θ-alumina, magnesium substitutional on aluminum, charge +1, spin 1, on the Al site with 6 O at a mean 1.93 Å, about Cs symmetry, nucleus: O with 3 Al at 1.77 to 1.87 Å, 2.62 Å from the atom with the most spin, mean of 2 alike by PBEsol on HSE06 geometries => ¹⁷O isotropic hyperfine coupling constant -3.77 MHz, axial component of the ¹⁷O hyperfine tensor, (A∥ − A$_{iso}$)/2 -6.11 MHz, nuclear quadrupole coupling constant of ¹⁷O 2.93 MHz, Voronoi spin population of the atom 0.077 electrons
monoclinic HfO2 (P21/c), Sn on Hf's site next to interstitial O, charge +1, spin 1/2, about C1 symmetry, nucleus: O with 1 Sn at 2.03 Å, 2 Hf at 2.08 to 2.13 Å and 1 O at 2.32 Å, 2.32 Å from the atom with the most spin by HSE06 hybrid DFT => ¹⁷O isotropic hyperfine coupling constant -14.4 MHz, axial component of the ¹⁷O hyperfine tensor, (A∥ − A$_{iso}$)/2 -12.2 MHz, nuclear quadrupole coupling constant of ¹⁷O -4.20 MHz, EFG asymmetry parameter η 0.38, Voronoi spin population of the atom 0.067 electrons, s contribution to the site's PAW-sphere spin magnetisation 0.002 electrons